Relaxed structures from a DFT study of an O vacancy near the interface of HfO2/SiO2 on Si(001)

They can include metastable forms and reference structures, such as a clean host or a free molecule. Learned potentials proposed many of the starting structures, and made any amorphous part.

A periodic cell (H8Hf66O259Si244, charge +2), relaxed in HSE06:
577
Lattice="10.8885 10.8885 0 -10.8885 10.8885 0 1.0762 -0.3654 37.9438" pbc="T T T"
O -8.002 13.606 0.133
O 2.885 13.594 0.15
O -2.533 8.095 0.167
O -2.501 19.021 0.222
Si 2.045 7.028 0.349
Si -1.37 9.226 0.252
Si -6.831 14.736 0.292
Si 4.068 14.711 0.297
Si -1.365 20.185 0.28
Si 1.623 1.733 0.432
Si -6.747 9.395 0.431
Si 4.14 9.364 0.424
Si 2.047 17.949 0.391
Si -3.661 6.972 0.489
Si 1.645 12.583 0.466
Si -1.684 3.562 0.618
Si -3.355 12.685 0.597
Si 7.538 12.67 0.595
Si -3.6 17.88 0.597
Si -1.668 14.451 0.661
Si 0.285 8.117 1.543
Si -8.026 10.946 1.625
Si 2.876 10.911 1.643
Si 0.29 19.046 1.562
Si 3.055 5.453 1.718
Si -5.22 8.193 1.746
Si -2.363 10.885 1.691
Si 8.521 10.906 1.739
Si -5.185 13.677 1.672
Si 5.703 13.651 1.673
Si 3.064 16.338 1.713
Si -2.555 5.379 1.79
Si 5.67 8.197 1.771
Si 0.131 2.766 1.864
Si 0.146 13.633 1.882
Si -2.507 16.27 1.861
Si -1.074 6.779 2.992
Si -9.318 9.54 3.01
Si 1.559 9.51 3.003
Si -3.815 9.567 3.039
Si -6.586 12.271 2.983
Si 4.308 12.25 2.994
Si -1.04 17.691 3.028
Si 1.588 4.159 3.074
Si -6.512 6.795 3.121
Si 4.371 6.792 3.13
Si 7.071 9.574 3.067
Si 1.601 15.041 3.076
Si -1.068 1.297 3.206
Si -3.934 4.103 3.158
Si -1.076 12.158 3.191
Si -3.932 14.995 3.177
Si -2.511 2.708 4.44
Si 0.239 5.484 4.444
Si -7.939 8.186 4.385
Si -2.452 8.157 4.364
Si 2.942 8.178 4.391
Si -5.222 10.913 4.376
Si 5.666 10.912 4.401
Si -7.932 13.627 4.38
Si -2.508 13.582 4.436
Si 2.962 13.618 4.382
Si -2.448 19.051 4.383
Si -5.216 5.462 4.534
Si -10.598 10.836 4.502
Si 0.285 10.818 4.494
Si -5.219 16.353 4.545
Si 0.264 16.373 4.456
Si -1.129 4.089 5.775
Si 4.277 4.078 5.805
Si -3.802 6.831 5.797
Si 1.593 6.839 5.782
Si -6.568 9.541 5.754
Si -1.126 9.486 5.794
Si 4.313 9.536 5.763
Si -3.878 12.245 5.779
Si -9.252 12.26 5.79
Si 1.632 12.25 5.781
Si 7.014 12.254 5.786
Si -1.125 14.973 5.766
Si 4.283 14.965 5.801
Si -3.803 17.722 5.806
Si 1.61 17.734 5.787
Si -1.12 20.388 5.8
Si 0.239 2.725 7.131
Si 2.934 5.467 7.135
Si -5.198 8.188 7.131
Si 5.688 8.187 7.138
Si -2.499 10.878 7.108
Si 8.393 10.886 7.115
Si -5.225 13.612 7.134
Si 0.24 13.609 7.125
Si 5.665 13.617 7.14
Si 2.944 16.356 7.136
Si -2.471 5.447 7.161
Si 0.232 8.152 7.164
Si -7.906 10.902 7.153
Si 2.977 10.901 7.156
Si -2.468 16.33 7.157
Si 0.237 19.044 7.163
Si -1.146 1.362 8.473
Si -3.864 4.083 8.494
Si 1.583 4.112 8.487
Si -6.564 6.809 8.486
Si -1.122 6.804 8.533
Si 4.317 6.807 8.486
Si -9.29 9.529 8.492
Si -3.836 9.544 8.495
Si 1.594 9.526 8.492
Si 7.052 9.547 8.496
Si -1.148 12.246 8.466
Si -6.549 12.265 8.517
Si 4.337 12.265 8.517
Si -3.865 14.967 8.488
Si 1.586 14.999 8.48
Si -1.119 17.692 8.527
Si -2.518 2.707 9.848
Si 2.976 2.781 9.829
Si -7.912 8.179 9.85
Si 0.19 10.865 9.82
Si 11.082 10.866 9.821
Si -2.519 13.592 9.843
Si 2.975 13.67 9.828
Si -5.216 5.445 9.857
Si 0.232 5.439 9.879
Si 5.67 5.442 9.852
Si -2.499 8.176 9.871
Si 2.973 8.178 9.851
Si 8.39 8.175 9.867
Si -5.171 10.909 9.86
Si 5.716 10.911 9.861
Si 0.234 16.327 9.873
Si 1.584 1.377 11.063
Si 1.583 12.266 11.06
Si -1.184 4.085 11.186
Si -3.88 6.819 11.21
Si 1.605 6.82 11.208
Si 7.007 6.817 11.204
Si -6.512 9.534 11.187
Si 4.375 9.534 11.186
Si -1.183 14.972 11.179
Si 1.606 17.708 11.205
Si 4.336 4.103 11.26
Si -1.163 9.538 11.255
Si 9.727 9.537 11.253
Si -3.841 12.245 11.276
Si 7.046 12.246 11.277
Si 4.335 14.993 11.26
Si 0.192 2.652 12.417
Si -7.9 10.972 12.392
Si 2.988 10.973 12.389
Si 0.19 13.541 12.414
Si -2.53 5.467 12.559
Si 2.983 5.514 12.593
Si -5.19 8.181 12.621
Si 0.237 8.172 12.567
Si 5.699 8.18 12.617
Si -5.194 13.615 12.644
Si 5.694 13.617 12.645
Si -2.531 16.353 12.553
Si 2.982 16.404 12.592
Si 0.239 19.059 12.565
Si -2.541 10.848 12.686
Si 8.349 10.848 12.684
Si 1.544 4.043 13.69
Si -9.204 9.604 13.729
Si 1.685 9.605 13.728
Si 1.543 14.931 13.687
Si -1.143 6.819 13.919
Si -6.593 12.203 13.918
Si -1.086 12.213 13.908
Si 4.295 12.203 13.917
Si 9.802 12.212 13.909
Si -1.144 17.705 13.913
Si -3.861 4.129 14.003
Si -6.623 6.926 14.033
Si 4.266 6.924 14.031
Si -3.859 15.017 13.999
Si -3.872 9.482 14.138
Si 7.016 9.48 14.134
Si 2.63 2.517 15.046
Si 2.63 13.406 15.044
Si 0.058 16.068 15.047
Si 0.575 0.186 15.142
Si 0.059 5.179 15.05
Si 0.576 11.075 15.141
Si -2.149 2.975 15.159
Si -7.596 8.778 15.205
Si 3.293 8.777 15.203
Si -5.777 10.403 15.22
Si 5.111 10.402 15.218
Si -2.149 13.864 15.159
Si -5.021 5.771 15.291
Si 5.869 5.769 15.289
Si -2.641 7.848 15.448
Si 8.248 7.846 15.443
O 1.578 1.392 15.59
O 1.577 12.282 15.591
O -1.034 4.083 15.656
O -1.033 14.972 15.656
O -3.815 6.765 15.759
O 7.074 6.764 15.758
H 0.843 5.798 16.141
H 0.843 16.689 16.136
O 3.043 3.336 16.39
O 3.045 14.228 16.386
O 0.326 10.25 16.541
O -2.721 13.1 16.488
O 8.168 13.099 16.489
O 0.328 21.14 16.545
H -5.497 10.827 16.622
H 5.394 10.826 16.619
O 5.131 5.395 16.696
O 2.505 8.656 16.674
O 5.129 16.29 16.699
O 2.507 19.546 16.677
O -1.977 8.111 16.941
O -1.974 19 16.933
Si 1.295 9.365 17.508
Si 1.296 20.255 17.512
Si 2.576 3.398 17.931
Si 2.576 14.288 17.926
O -4.431 14.424 17.912
O 6.46 14.432 17.907
O -0.855 5.935 17.982
Si -3.034 13.614 17.981
Si 7.854 13.617 17.981
O -0.855 16.823 17.975
O 1.058 3.997 18.073
Si 5.301 4.645 18.1
O 1.058 14.886 18.067
Si 5.301 15.537 18.101
Si -1.095 7.524 18.174
O 0.342 8.26 18.21
Si -1.095 18.412 18.168
O 0.342 19.149 18.21
O -1.682 3.497 18.483
O 2.654 12.807 18.547
O -1.683 14.386 18.481
O 3.812 4.222 18.613
Si -0.4 4.511 18.62
O -8.235 12.807 18.556
O 3.812 15.11 18.611
Si -0.4 15.4 18.614
O -8.922 10.268 18.682
O 1.965 10.268 18.676
O -3.41 12.388 18.941
O 7.471 12.393 18.94
O -4.969 5.573 19.286
O 5.921 5.571 19.283
Si -8.842 11.663 19.493
Si 2.045 11.664 19.484
O -1.867 7.759 19.619
O -1.872 18.646 19.61
O 0.539 1.274 19.867
O 0.539 12.166 19.86
O -4.238 10.088 19.958
O 6.645 10.092 19.957
O -0.2 4.748 20.201
Si -3.369 11.445 20.23
Si 7.515 11.449 20.227
O -0.198 15.638 20.195
O -1.782 11.145 20.461
O 9.102 11.147 20.455
Si -4.551 5.192 20.798
O 2.903 11.506 20.844
Si -4.552 16.082 20.795
O -7.987 11.506 20.854
Si -0.517 1.04 21.034
Si -0.511 11.931 21.033
O -3.108 4.557 21.111
O -3.109 15.447 21.112
Si -1.718 7.995 21.213
Si -1.716 18.883 21.203
Hf -4.921 8.804 21.259
Hf 5.967 8.806 21.258
O -5.652 15.059 21.44
O 5.237 15.055 21.44
O -4.574 6.663 21.507
O 6.314 6.665 21.503
O -0.582 8.969 21.641
O -3.847 12.116 21.613
O 7.041 12.121 21.612
O -0.576 19.854 21.623
O 3.216 5.784 21.679
O 3.217 16.668 21.675
Hf -1.205 4.481 21.798
Hf -1.202 15.37 21.792
O -0.882 2.423 21.884
O -6.761 8.251 21.921
O 4.128 8.254 21.918
O -0.877 13.313 21.883
O -3.082 8.55 22.015
O 7.81 8.55 22.009
O -1.597 6.587 22.073
O -1.595 17.476 22.066
O 1.527 18.618 22.142
O 2.798 3.182 22.179
Si 3.849 4.39 22.197
O 1.527 7.732 22.151
O 2.795 14.068 22.17
Si 3.848 15.274 22.193
O 0.147 0.301 22.321
O 0.165 11.196 22.316
Si 2.983 7.21 22.377
Si 2.982 18.094 22.375
O -5.483 10.261 22.553
O 5.41 10.261 22.555
Hf 3.079 11.953 22.745
Hf -7.803 11.953 22.757
O 0.343 4.825 23.149
Hf 0.67 9.264 23.122
O 0.345 15.717 23.143
Hf 0.669 20.145 23.114
Hf -3.357 6.634 23.304
O -8.324 9.986 23.277
O 2.571 9.988 23.277
Hf -3.354 17.524 23.294
Hf -4.348 11.758 23.49
Hf 6.54 11.764 23.488
O -6.036 12.845 23.549
O 4.842 12.836 23.546
O 1.545 1.849 23.728
O 1.549 12.74 23.733
O -4.465 5.017 23.847
O -4.462 15.909 23.843
Hf -0.491 1.573 23.916
O 3.806 4.613 23.858
Hf -0.488 12.463 23.918
O 3.805 15.493 23.855
O -2.077 15.77 23.943
O -2.078 4.884 23.951
O -2.52 12.894 23.992
O 8.367 12.899 23.997
O 3.3 18.102 24.05
O 3.307 7.223 24.053
O -5.048 7.608 24.06
O 5.848 7.613 24.058
Hf -6.47 9.2 24.092
Hf 4.421 9.205 24.097
Hf 1.801 3.857 24.169
Hf 1.799 14.746 24.166
O 0.527 18.738 24.65
Hf -0.509 6.061 24.711
O 0.532 7.857 24.659
O -0.287 10.647 24.719
O 10.592 10.643 24.726
Hf -0.511 16.941 24.709
O -2.217 7.456 24.773
O -2.214 18.34 24.768
O -4.709 10.177 24.877
O 6.18 10.183 24.875
Hf 5.003 5.94 24.996
Hf -3.423 14.514 25.004
Hf 7.467 14.52 25.02
Hf 4.994 16.825 24.998
O -7.211 11.256 25.055
O 3.668 11.253 25.069
O 0.063 3.08 25.255
O 0.065 13.979 25.252
O 1.325 5.51 25.455
O -4.357 12.59 25.512
O 6.528 12.594 25.51
O 1.321 16.394 25.453
Hf -6.394 13.109 25.678
Hf 4.487 13.113 25.667
O 2.666 3.031 25.895
O 2.665 13.929 25.898
Hf 2.116 7.344 25.994
O -7.237 8.798 25.994
O 3.67 8.801 26.012
O -5.34 14.922 25.959
O 5.542 14.921 25.964
Hf 2.102 18.226 25.995
O -4.247 6.302 26.348
O 6.644 6.308 26.361
O 3.709 6.042 26.517
O -2.311 9.789 26.509
O 8.572 9.784 26.507
O 3.699 16.951 26.524
O -1.16 6.018 26.596
O -1.157 16.912 26.6
Hf -4.085 10.683 26.72
Hf 6.803 10.691 26.715
Hf -2.636 7.604 26.762
Hf 8.263 7.598 26.754
Hf -0.393 10.461 26.764
Hf 10.489 10.452 26.759
O 1.409 0.787 26.851
O -2.95 3.778 26.93
O 1.242 9.15 26.863
Hf -7.895 10.501 26.87
Hf 2.985 10.508 26.877
O 1.413 11.696 26.866
O -2.95 14.671 26.91
O 1.23 20.028 26.86
O -1.004 12.372 27.041
Hf 0.888 2.726 27.133
O 9.883 12.357 27.064
Hf 0.89 13.636 27.143
O -6.254 11.837 27.342
O 4.643 11.847 27.338
O -4.434 8.877 27.549
O 6.458 8.88 27.557
Hf -4.431 4.955 27.905
Hf -4.425 15.819 27.899
O -0.955 7.947 28.016
O -0.951 18.843 28.01
O 1.897 6.923 28.061
O 1.827 17.773 28.073
O -0.543 3.93 28.205
O 7.217 12.049 28.175
O -3.69 12.056 28.182
O -0.558 14.841 28.21
O 2.184 3.804 28.321
O 2.182 14.708 28.326
Hf -2.068 13.416 28.357
Hf 8.826 13.417 28.381
Hf 3.329 5.485 28.481
O -6.038 14.612 28.509
O 4.842 14.637 28.512
Hf 3.334 16.383 28.495
O -2.913 6.199 28.553
O -2.895 17.074 28.572
Hf -0.984 5.878 28.72
Hf -0.969 16.794 28.732
O -8.102 9.684 28.807
O 5.151 6.449 28.858
O -5.728 6.452 28.851
O 2.749 9.732 28.854
O -0.304 10.344 28.855
O 10.596 10.326 28.888
Hf 0.818 19.433 28.94
Hf 0.788 8.523 28.951
Hf -5.363 12.766 29.206
Hf 5.538 12.797 29.168
O 0.877 1.855 29.347
Hf 5.672 8.389 29.334
Hf -5.181 8.4 29.368
O 0.864 12.795 29.376
O 7.23 14.336 29.419
O -3.632 14.382 29.409
O 5.334 10.537 29.639
O -5.568 10.527 29.669
O -7.237 12.396 29.904
O 3.664 12.439 29.885
O 0.131 6.941 30.108
Hf 2.296 2.969 30.173
Hf 2.298 13.902 30.201
O 0.03 17.972 30.198
O -1.677 12.77 30.253
O 9.243 12.768 30.283
O 2.819 5.141 30.386
O -3.575 8.297 30.373
O 7.249 8.285 30.425
O 2.81 16.053 30.387
Hf -7.402 10.362 30.515
Hf 3.53 10.438 30.492
Hf -0.062 11.395 30.557
Hf 10.832 11.383 30.566
O -1.476 4.65 30.741
O -1.333 15.516 30.833
O 1.102 20.275 30.847
O -6.519 8.514 30.905
O 4.374 8.559 30.909
O 0.875 9.363 30.867
O 5.827 13.322 31.244
O -5.098 13.446 31.249
Hf -2.987 14.121 31.368
Hf 7.853 14.07 31.403
O 1.87 0.867 31.647
O 0.917 3.673 31.59
O 1.874 11.759 31.605
O 1.088 14.579 31.744
Si -0.449 4.477 31.946
Si -3.232 8.455 31.935
Si 7.322 8.363 32.007
O 3.535 14.295 32.038
Si -0.28 15.39 32.041
O 3.427 3.452 32.051
O -3.859 4.88 32.099
Hf 0.191 7.891 32.103
O 9.695 10.713 32.12
O -3.771 15.819 32.147
Hf 0.544 18.755 32.113
O -1.776 7.877 32.177
O -1.065 10.962 32.246
O 2.395 7.167 32.258
O 2.445 18.151 32.306
Hf 2.253 5.149 32.374
O -3.487 9.972 32.396
O 8.455 7.298 32.524
O 7.252 9.844 32.547
Si 4.811 13.452 32.514
Si -6.13 13.558 32.517
Hf 2.591 16.077 32.487
O 0.232 5.794 32.603
O 7.792 12.491 32.607
O -3.079 12.622 32.621
O 0.385 16.751 32.603
O -4.424 7.593 32.744
O -7.679 9.865 32.732
O 3.087 9.856 32.711
O 6.098 7.402 32.772
O 4.183 11.983 32.843
Hf 3.947 8.103 32.931
Si 8.34 11.031 32.944
Si -2.504 11.16 32.947
O -6.694 12.073 32.88
O 4.721 16.844 32.92
Hf -6.71 8.021 32.97
Si -8.172 11.388 33.015
Si 2.656 11.399 32.995
O -1.184 3.555 33.081
Si -4.518 5.924 33.095
Si 7.315 6.189 33.061
O -1.047 14.549 33.212
O -5.532 14.28 33.84
O 0.141 19.628 33.837
O 0.304 8.713 33.892
O 5.431 14.131 33.852
O 1.901 0.774 34.344
O 2.698 5.233 34.282
O 1.887 11.652 34.343
O 2.488 16.146 34.433
O -3.69 5.868 34.491
O 8.335 10.917 34.569
O -2.597 11.032 34.569
O -3.37 16.727 34.588
Si -0.914 3.414 34.748
O 3.564 7.585 34.778
O 3.579 18.524 34.808
Si -0.807 14.341 34.854
O 0.633 2.903 35.053
O -1.567 7.423 35.223
O 0.693 13.746 35.171
O 3.477 2.54 35.339
O -1.273 4.884 35.283
Si -0.069 8.086 35.329
O 3.522 13.342 35.344
O 8.805 13.353 35.267
O -2.06 13.462 35.322
Si 2.566 6.424 35.38
Si 5.143 13.612 35.395
Si -5.789 13.732 35.372
Si 2.557 17.404 35.444
O -1.508 18.37 35.386
Si -0.068 19.121 35.367
Si 1.957 1.955 35.471
Si -2.396 6.056 35.479
O 1.034 6.917 35.54
O 6.235 12.389 35.5
O -4.665 12.537 35.474
Si 1.993 12.784 35.516
O -1.021 15.814 35.476
Si 7.847 12.081 35.589
Si -3.061 12.202 35.587
O 1.096 18.052 35.635
Si -2.171 16.941 35.676
O 0.028 9.122 36.591
O 5.477 14.623 36.622
O -5.462 14.716 36.626
O -0.018 20.175 36.62
O 1.866 1.275 36.928
O 2.914 5.887 36.861
O 2.898 16.819 36.909
O -3.024 6.012 36.965
O 1.923 12.064 36.952
O 8.179 11.646 37.088
O -2.754 11.722 37.081
O -2.922 16.851 37.089
H -0.142 3.604 37.219
H -5.029 9.601 37.16
H 5.862 9.578 37.159
H -0.096 14.503 37.282
O -6.753 7.897 37.893
O 4.136 7.87 37.868
